Simulation summary

Compound; Symmetry; System; Theory; Remark; max. stable charge state q [e]
2H-molybdenum disulfide; P6_3/mmc; Ni on the Mo site; r²SCAN+rVV10 with HSE06 band edges; "a further charge may be stable; a charge may not be stable; this method missed its lab check"; 1